Simulation summary

Within PBE0-D3(BJ)//ωB97X-D3(BJ), the gas-phase ion-pair formation e⁻ + BMe2(CH2SiMe3) → BMe2⁺ + CH2SiMe3⁻ + e⁻ (remark: not checked against measurements) is found to have a thermochemical threshold energy at 0 K of 9.73 eV.
the gas-phase ligand exchange VCl4 + Si2H6 → VHCl3 + SiH3SiH2Cl was studied in transition-state theory with Eckart tunneling on PW6B95-D3(BJ)//ωB97X-D3(BJ) (remark: not checked against measurements), where its log10 of the rate constant in cm³ molecule⁻¹ s⁻¹ (100 °C, high-pressure limit) equals -27.4, its log10 of the rate constant in cm³ molecule⁻¹ s⁻¹ (200 °C, high-pressure limit) equals -24.5, its log10 of the rate constant in cm³ molecule⁻¹ s⁻¹ (300 °C, high-pressure limit) equals -22.6 and its log10 of the rate constant in cm³ molecule⁻¹ s⁻¹ (400 °C, high-pressure limit) equals -21.2.
a Pbcn TiO2 (001) slab model (α-PbO2 prototype, 2 cation layers, no substrate) (indexed on a 4.5 × 5.5 × 4.9 Å cell, bare) was studied in LDA on r²SCAN+rVV10 geometries (remark: not checked against measurements; the film left that phase as it relaxed, and what it became depends on the search), where its excess energy per surface area (mean of both faces, relative to the crystal) equals 1.054 J/m².
The reaction H(surface) + 1/2 I2(g) → I(surface) + 1/2 H2(g) on I-for-H exchanged 4H-SiC(0001) (1.0 per nm²) starting from one H on every top Si (0.98 nm² cell) was studied in rev-vdW-DF2//r²SCAN+rVV10 (remark: r2SCAN+rVV10 missed its lab check on metals; on the hexagonally stacked one of this polytype's two terraces), where its mean reaction energy (from zero up to this coverage) equals -0.82 eV.
Within HSE06 on r²SCAN geometries, an O atom (bonded to 2 Ga and 1 Zn; 2.42 Å from the defect) (the lower in coupling of 2 such) at interstitial H (charge -1; as a hydroxyl; nearest metals Ga at 2.5 Å, Zn at 2.6 Å, Ga at 2.7 Å, Zn at 2.8 Å and Ga at 3.0 Å) in a-GaZnO (Ga:Zn = 5:1) (remark: such values missed their lab check; a learned potential made the glass; metals trap two of the electrons) is found to have a quadrupole coupling C_Q of ¹⁷O of 4.71 MHz.
The C_{O}-Y_{Zr} associate in monoclinic ZrO2 (#14) (charge +2, at a 3-fold site of O, C1 symmetry) was studied in PBEsol at r²SCAN's lattice, where its mean distance from C to 2 O neighbours (for the defect's C) equals 1.385 Å.
Within PBEsol, ZrB2 (#191) (AlB2-type structure, in tension along [10-10], other stresses relaxed) is found to have a true tensile stress (at 1% tensile strain) of 5.34 GPa, a true tensile stress (at 2.5% tensile strain) of 12.7 GPa, a true tensile stress (at 5% tensile strain) of 23.2 GPa, a true tensile stress (at 7.5% tensile strain) of 30.3 GPa, a true tensile stress (at 10% tensile strain) of 33.5 GPa and a true tensile stress (at 11.2% tensile strain) of 34.3 GPa.
Within PBEsol, diffusion of the pair of substitutional C and a vacancy on N sites along the Σ5 (310)[001] symmetric tilt grain boundary in rock-salt TiN (remark: not checked against measurements) is found to have a segregation energy from the same defect in bulk TiN (negative if bound) of -0.47 eV.
Within rev-vdW-DF2//r²SCAN+rVV10, the reaction O-GaMe2* + Me2NNH2 → O-GaMe(NHNMe2)* + CH4 (co-reactant's ligand exchange; following O-H* + GaMe3 → O-GaMe2* + CH4; the grafted Ga is bonded to one O and one OH of the surface) on hydroxylated α-cristobalite SiO2(101) (single silanols, 4.9 OH/nm²) (1.63 nm² cell) (remark: r2SCAN+rVV10 missed its lab check on barriers) is found to have an activation barrier (from the adsorbed state) of 1.19 eV, a transition-state energy (relative to the separated reactants) of -0.03 eV and a reverse barrier (from the adsorbed products) of 0.77 eV.
the reaction Al(C2H5)2(Cp)* → Al(C2H5)2* + (Cp)* on Al-terminated D023-ZrAl3(110) was studied in harmonic transition-state theory on RPBE//rev-vdW-DF2 (remark: a reactant or product has no intact minimum), where its log10 of the reaction probability per collision from the gas (300 °C) equals -9.3.
Within transition-state theory on r²SCAN+rVV10 with RPBE's prefactor, a single Hf adatom at a close-packed step of fcc Co(100) (remark: this method missed its lab check on barriers; the adatom is metastable, as it's lower once it enters or rearranges the surface) is found to have a rate per path of descending the step by a hop (25 °C) of 0.00013 s⁻¹, a rate per path of descending the step by a hop (100 °C) of 0.22 s⁻¹, a rate per path of descending the step by a hop (250 °C) of 1000 s⁻¹ and a rate per path of descending the step by a hop (400 °C) of 110000 s⁻¹.
Within LAK on r²SCAN geometries, an O atom (bonded to 3 In and 1 Zn; 3.15 Å from the defect) at an O vacancy holding one H (charge +1; as H on metal; the missing O was bonded to 2 In and 2 Zn; nearest metals Zn at 1.7 Å, Zn at 1.8 Å, In at 2.5 Å, In at 2.7 Å and Zn at 3.6 Å) in non-crystalline In–Ga–Zn oxide with [In]:[Ga]:[Zn] = 3:1:1 (remark: such values missed their lab check; a learned potential made the glass) is found to have a quadrupole coupling C_Q of ¹⁷O of -1.79 MHz.
The Ge_{Al}-H_{i} associate in wurtzite AlN (#186) (charge +1, spin 1/2, about Cs symmetry, nucleus: Al with 4 N at 1.87 to 1.92 Å, 4.04 Å from the atom with the most spin, mean of 2 alike) was studied in HSE06 (remark: this charge is never the stable one; the isotropic part lacks core polarization), where its isotropic ²⁷Al hyperfine coupling a equals 16.6 MHz and its axial ²⁷Al hyperfine coupling b (A∥ = a + 2b) equals 1.91 MHz.
An O atom (bonded to 1 In, 1 Ga and 1 Zn; 3.89 Å from the defect) at interstitial H (charge +1; as a hydroxyl; nearest metals Zn at 2.3 Å, Ga at 2.6 Å, In at 2.6 Å, In at 2.7 Å and Ga at 2.9 Å) in non-crystalline In–Ga–Zn oxide with [In]:[Ga]:[Zn] = 2:3:1 was studied in HSE06 on r²SCAN geometries (remark: such values missed their lab check; a learned potential made the glass), where its quadrupole coupling C_Q of ¹⁷O equals 4.86 MHz.
the Si-O bond-breaking step in wet etching of SiO2 (modeled by the Si(OSiH3)F2-OSiH3 cluster) by liquid water (2 further explicit waters, in pure water, associative path) was studied in r²SCAN-D4/SMD//B3LYP-D4 (remark: this method missed its lab check; in ωB97M-V/SMD it lies below a neighboring minimum, so is no barrier from that side), where its Gibbs energy of the third transition state relative to the separated reactants (H transfer, 25 °C) equals 32.7 kJ/mol and its Gibbs energy of the fourth transition state relative to the separated reactants (Si-O breaks, 25 °C) equals 41.2 kJ/mol.
interstitial O near the interface of amorphous Hf0.5Zr0.5O2 on amorphous SiO2 (5.8 Å into the amorphous Hf0.5Zr0.5O2 from interface 2, bonded to 2 O at charge +2, bonded to 1 Hf + 2 Zr at charge -2) was studied in TASK (remark: one site in one model; a metastable level in HSE06; the glass itself may hold the carrier; the defect moves or rebonds away from this site; not converged with the cell's size; its depth differs with its charge; the same calculation in HSE06 missed its lab check), where its transition level above valence band of amorphous Hf0.5Zr0.5O2 (-1/-2) equals 0.53 eV.
Y_{Os} in OsAl (#221) (rich limits set by the pure elements or spontaneous vacancies, ignoring other compounds) was studied in r2SCAN (remark: not checked against measurements), where its solution energy (Os-rich, Y from bulk Y) equals 1.48 eV and its solution energy (Al-rich, Y from bulk Y) equals 0.59 eV.
Within rev-vdW-DF2 on r²SCAN+rVV10 geometries, one S guest atom on free-standing monolayer h-BN containing a four-atom pore (one N site and its three neighbours) with 6 rim O substituents (remark: barely checked against measurements) is found to have a binding energy (at its deepest site, against the free atom, positive if bound) of 0.24 eV and an energy relative to an adatom on the pristine sheet (at its deepest site) of 0.73 eV.
gaseous Zn(tBu)2 (name: bis(tert-butyl)zinc) was studied in binary-encounter-Bethe (BEB) theory on G0W0 levels//ωB97X-D3(BJ) (remark: not checked against measurements), where its total electron-impact ionization cross section at 10 eV equals 0.440 Å², its total electron-impact ionization cross section at 12 eV equals 1.27 Å², its total electron-impact ionization cross section at 15 eV equals 3.95 Å², its total electron-impact ionization cross section at 20 eV equals 10.0 Å², its total electron-impact ionization cross section at 30 eV equals 18.7 Å² and its total electron-impact ionization cross section at 50 eV equals 25.6 Å².
Within optB86b-vdW, polar α-In2Se3-type monolayer In2Te3 covered with a monolayer of SnSe2 (2×2 on √3×√3 cells, rotated by 30°, the polar layer strained to fit, the polar layer's dipole away from SnSe2, which lies on its sixfold side) (remark: not checked against measurements) is found to have a calculated band gap of 0.43 eV.
An O atom (bonded to 4 Zn; 3.40 Å from the defect) at interstitial H (charge +1; as a hydroxyl; nearest metals Zn at 2.5 Å, Zn at 2.5 Å, Zn at 2.6 Å, Ga at 3.1 Å and In at 3.6 Å) in non-crystalline In–Ga–Zn oxide with [In]:[Ga]:[Zn] = 1:3:6 was studied in r2SCAN (remark: not checked against measurements; a learned potential made the glass; includes a lasting rearrangement of the glass; without the cell's charged background, about 0.2 eV higher per unit of positive charge; with the core hole its sign may differ), where its initial-state O 1s binding-energy shift (relative to its element's mean in the defect-free film) equals 0.28 eV and its initial-state O 1s binding-energy shift (relative to the same atom without the defect) equals 0.12 eV.
Interstitial C paired with Cu substituting for Rh in Rh (#225) (108-site supercell, 2.01 Å apart, sharing 4 host neighbours, C beside 5 Rh) was studied in r2SCAN, where its shortest C-Rh distance equals 1.98 Å.
An O atom (neighbours Ga at 1.84 Å (which has 4 O), Ga at 1.98 Å (3 O), In at 2.22 Å (6 O); 3.14 Å from the defect) at an O vacancy (charge 0; the missing O was bonded to 1 In and 2 Ga; nearest metals In at 1.8 Å, Ga at 1.8 Å, Ga at 3.0 Å, Ga at 3.1 Å and Ga at 3.5 Å) in a-InGaO (In:Ga = 1:5) (1 eV broadening, energy scale calibrated to ZnO's measured peak) was studied in r²SCAN with a full core hole (remark: not checked against measurements; a learned potential made the glass), where its peak cross-section of the O K-edge absorption (1st of 3 peaks) equals 1.12 Mb, its peak cross-section of the O K-edge absorption (2nd of 3 peaks) equals 0.76 Mb and its peak cross-section of the O K-edge absorption (3rd of 3 peaks) equals 0.45 Mb.
the reaction SiF* → F* + Si* on Si-terminated ZrSi2(021) (axes c < a < b) was studied in optB88-vdW//rev-vdW-DF2 (remark: the same calculation in rev-vdW-DF2 missed its lab check), where its activation barrier from the adsorbed reactant equals 1.08 eV.
HfO2 in the monoclinic P21/c phase, anion-doped with S on 3.12% of anion sites (stress-free, Hf32O62S2 cell) was studied in r²SCAN+rVV10, where its monoclinic angle equals 98.9 degrees and its volume per cation site equals 34.48 Å³.
Within harmonic transition-state theory on optB88-vdW//rev-vdW-DF2, the reaction AlH(CH3)2* → AlH(CH3)* + CH3* on Al/Ni-terminated NiAl(110) precovered with 2.4 dmap per nm² (1.64 nm² cell, dmap: 1-dimethylamino-2-propoxide) (remark: the same calculation in rev-vdW-DF2 missed its lab check on clean surfaces' barriers; the layer has a lower arrangement that the search missed; any barrier to entering the layer is left out) is found to have a log10 of the reaction probability per collision from the gas (300 °C, if the layer doesn't block it) of 0.0.
Within HSE06, the As_{Ge}-H_{i} associate in rutile GeO2 (#136) (charge +1, spin 1/2, about C1 symmetry, nucleus: O with 2 Ge at 1.87 to 1.92 Å and 1 As at 1.95 Å, 1.95 Å from the atom with the most spin) (remark: this charge is never the stable one) is found to have an isotropic ¹⁷O hyperfine coupling a of -113 MHz, an axial ¹⁷O hyperfine coupling b (A∥ = a + 2b) of -20.2 MHz, a quadrupole coupling eQVzz/h of ¹⁷O of 8.68 MHz, a field-gradient asymmetry η of 0.09, a net spin on the atom (in its Voronoi cell) of 0.122 electrons and a net s spin on the atom (in its PAW sphere) of 0.013 electrons.
The reaction NH2* → NH* + H* (decomposition of an adsorbed fragment; the group's H moves to a surface C atom that is bonded to its site) at two bonded surface atoms (C-NH2 and bare C) on otherwise H-covered diamond(110) (1.07 nm² cell) was studied in HSE06-D3(BJ)//r²SCAN+rVV10 (remark: r2SCAN+rVV10 missed its lab check on barriers), where its activation barrier equals 1.78 eV and its reverse barrier equals 1.76 eV.
Within r²SCAN+rVV10, a gain peak (mostly the antisymmetric deformation of CH3 bonded to Si) in the infrared difference spectrum (after less before, reacting groups only, field normal to the surface, 20 cm-1 line width) of the step O-H* + SiMe3(NMe2) → O-SiMe3* + HNMe2 on Si0.5Ge0.5(100), with OH on each dimer's Si and H on its Ge, on alternate sides of the row (1.2 nm² cell) (remark: one random arrangement of the alloy; the product may have lower forms) is found to have a harmonic wavenumber of 1445 cm-1.
an O vacancy near the interface of amorphous HfO2 on monolayer WSe2 (2.0 Å into the amorphous HfO2 from interface 1, at a site bonded to 3 Hf) was studied in HSE06+D3(BJ) (remark: one site in one model), where its net spin moment (charge state +1) equals 1 μB, its shortest distance across the vacancy, Hf-Hf (charge state +1) equals 3.25 Å and its largest Hirshfeld spin of one atom, on Hf (charge state +1) equals 0.35 μB.
Within r²SCAN+rVV10, parallel bilayer GaS with AbbA BccB stacking (at +4% biaxial strain, sites lettered from the bottom, anions in capitals) (remark: not checked against measurements) is found to have a valence band maximum relative to the vacuum above (at 0.17 of the way from Γ to M) of -5.997 eV, a share of the valence band maximum on layer 1 from the bottom of 51 %, a share of the valence band maximum on layer 2 from the bottom of 49 %, a conduction band minimum relative to the vacuum above (at Γ) of -4.244 eV, a share of the conduction band minimum on layer 1 from the bottom of 48 % and a share of the conduction band minimum on layer 2 from the bottom of 52 %.
Pd_{Hf} in monoclinic HfO2 (#14) (charge -3, spin 1/2, about C1 symmetry, nucleus: O with 3 Hf at 2.11 to 2.16 Å and 1 Pd at 2.26 Å, 2.26 Å from the atom with the most spin) was studied in r²SCAN on HSE06 geometries (remark: in a test radical the isotropic part was over 25% off the all-electron value), where its isotropic ¹⁷O hyperfine coupling a equals -57.6 MHz and its axial ¹⁷O hyperfine coupling b (A∥ = a + 2b) equals -12.7 MHz.